Computed values

r²SCAN gives Ni migration by the interstitial mechanism in Si2N2O in Cmc21 (path: the lowest for long-range travel along one line, charge +1) (remark: a rival form or path lies close; the supercell may bias an open shell's anisotropy; a doubtful electronic state; it may have changed its form; not checked against measurements) a migration barrier at -2% biaxial strain in the (001) plane of 0.373 eV.